fluorinated wurtzite ZnO(10-10) slab, 11.9 F per nm², Ta atom (in Cl4Ta; bonded to 4 Cl, and to O and F of the surface) of reacted TaCl5 (split into Cl4Ta (on F, O and Zn) and Cl (on Zn)), surface coverage 0.75 nm⁻² / r2SCAN on r2SCAN+rVV10 geometries (remark: the surface is metastable, as it has a lower form; other products may be lower) / ground-state Bader charge of Ta: 2.70 e
clean, distorted cubic TaN(100) surface, surface Ta atom (bonded to 5 N, and to Cl of the adsorbate; 0.6 Å below the adsorbate-free surface's top heavy atom) beside the adsorbed product of the step MoO2Cl2 → MoO2Cl* + Cl*, surface coverage 0.65 nm⁻² / r2SCAN on r2SCAN+rVV10 geometries (remark: the thin slab distorts; the surface is metastable, as it has a lower form; the program warned about the relaxation's electronic state; the product may have lower forms) / ground-state Bader charge of Ta: 2.10 e / Bader charge on core-ionised Ta, counting the hole's positive charge: 1.58 e
monoclinic HfO2 (space group P21/c), Sn on Hf's site next to Ta on Hf's site, charge +1, atom: Ta with 7 O at 1.94 to 2.23 Å, part of the defect / r²SCAN / ground-state Bader charge of Ta: 2.94 e